When TiAuCuZn (F-43m) is calculated with DFT (PBEsol), the N(E) within ~0.2 eV of E_F is 0.455 states/eV per atom, the average band velocity magnitude at E_F is 3.932 10⁵ m/s, the modulus of rigidity (Hill average) is 33.30 GPa, the Young's modulus E in the Hill approximation is 93.14 GPa, the C11 is 161.2 GPa and the C12 is 149.1 GPa. When zinc-blende AlP (F-43m, cubic) ((111)-plane biaxial strain: -0.8%) is calculated with SevenNet-l3i5 (machine-learned potential), the ΔE vs. the undeformed cell is 1.533 meV per atom and the average in-plane stress (tensile positive) is -1.494 GPa.